Within PBEsol, Hg3BeS2Se2 (Cmm2) (remark: doubtful: two programs disagree under PBEsol) is found to have an extinction coefficient at 589 nm of 1.018.